Computed values

| compound | symmetry | system | theory | remark | result |
|---|---|---|---|---|---|
| yttrium gold aluminum silicide Y₃AuAl₃Si₂ | P31m | neutral Au antisite on the Y site, relative to the pure elements, supercell of 54 atoms | MACE-MPA-0 (machine-learned potential) | - | formation energy 2.1 eV |
| Mn2IrN | P-6m2 | (11-20) surface, 9.2 Å film | HSEsol | - | calculated band gap 0.0 eV |
| ZrSi2C3 | Pmm2 | neutral Zr interstitial, 24-atom cell | r²SCAN | - | largest shift of a host atom 1.537 Å |
| Ge₅Si₃C₆ | Cm | P incorporated on the Ge sublattice (site 5 of 5), site fraction 1/20 | PBEsol | doubtful: it relaxed to a cell whose proportions differ from the given one's by over 8% | density of states within about 0.4 eV of the Fermi level 0.155 states/eV per atom |
| cobalt nickel selenide Co₅NiSe₈ | I-4m2 | neutral Ni self-interstitial, supercell of 28 atoms | TASK | - | density of states within about 0.4 eV of the Fermi level 0.548 states/eV per atom |
| Co-Ag-Cu compound CoAgCu₅ | R3m | - | LDA | - | net magnetic moment 0.2 μB per atom |
| Ag₃TeSe₃Br | R3m | As incorporated on the Se sublattice, site fraction 1/12 | vdW-DF-C09 | - | calculated widest gap near the Fermi level 0.329 eV; calculated gap between filled and empty levels 0.070 eV |
| Mg₂SiO₄ (dimagnesium silicate) | Cmc2₁ | Re incorporated on the Si sublattice, site fraction 1/6 | MVS | - | net spin moment of the cell 3.024 μB; largest spin moment on one atom 2.372 μB |
| tantalum germanide Ta₁₀Ge₇ | P-31m | (10-10) surface plane, 13.4 Å slab | HSE06 | doubtful: it includes the strain energy of another functional's geometry | surface energy 2.0 J/m² |
| Sn2InSbSe5 | Cmc21 | sheet, 1 layer | HSE12s | - | electron affinity 3.8 eV |
| Cd₅HgS₄Te₂ | P1 | neutral Hg antisite on the Te site (next to 3 Cd and 1 Hg), supercell of 24 atoms | PBEsol+D3(BJ) | - | calculated gap between filled and empty levels 0.156 eV |
| LiFeN | Pmn21 | - | TM | - | density of states within about 0.2 eV of the Fermi level 0.335 states/eV per atom |